Computed values

HfGe3O8 (Immm) by DFT-r2SCAN (remark: doubtful: it includes the strain energy of another functional's geometry) → formation enthalpy -2.30 eV per atom
YMgGe (P63/mmc) by DFT-r2SCAN → formation enthalpy -0.60 eV per atom
cubic CaBr2 (calcium bromide) (Fm-3m, no. 225) by PBE+D3 → formation enthalpy -2.27 eV per atom [experiment: CaBr2 (Pnnm): formation enthalpy = -2.332 eV/atom]
A15 V3Ir (Pm-3n) by SevenNet-0 (machine-learned potential) → formation enthalpy -0.47 eV per atom
trigonal HgZn2Se2Te (P3m1, no. 156) by PET-OMAD-S (machine-learned potential) → formation enthalpy -0.42 eV per atom
In2AlNP2 (Imm2) by DFT-PBEsol → formation enthalpy -0.25 eV per atom
cubic Ta-Ti-Mo compound TaTiMo2 (Fm-3m, no. 225) by DFT-PBEsol → formation enthalpy -0.12 eV per atom
rhombohedral zirconium vanadium carbide (ZrVC) (R3m, no. 160) by SevenNet-l3i5 (machine-learned potential) → formation enthalpy -0.48 eV per atom
3C-SiC (F-43m) by DFT-r2SCAN → formation enthalpy -0.36 eV per atom [experiment: formation enthalpy = -65.3 kJ/mol (β, cubic, 298 K)]
hexagonal zirconium ruthenium carbide (Zr2RuC) (P63/mmc, no. 194) by MACE-MPA-0 (machine-learned potential) → formation enthalpy -0.51 eV per atom
cubic GeCoSi (F-43m, no. 216) by PET-OMat-S (machine-learned potential) → formation enthalpy -0.26 eV per atom
WMoSi (R3m) by DFT-r2SCAN → formation enthalpy 0.25 eV per atom
NbC (Cmcm) by PET-OMat-S (machine-learned potential) → formation enthalpy -0.21 eV per atom [experiment: NbC (Fm-3m): formation enthalpy = -140.4 kJ/mol (298 K)]
cubic K4BrF3 (Pm-3m, no. 221) by DFT (LDA) → formation enthalpy -2.51 eV per atom
tetragonal potassium calcium fluoride (K2CaF4) (I4/mmm, no. 139) by SevenNet-l3i5 (machine-learned potential) → formation enthalpy -3.27 eV per atom
rhombohedral titanium vanadium carbide (TiVC) (R3m, no. 160) by DFT-PBE (remark: doubtful: it includes the strain energy of another functional's geometry) → formation enthalpy -0.55 eV per atom